HSE06 at r2SCAN's lattice gives substitutional C on the N site in β-silicon nitride (C3 geometry, q = +1) a bond length r(C–N) in the defect centre of 1.675 Å.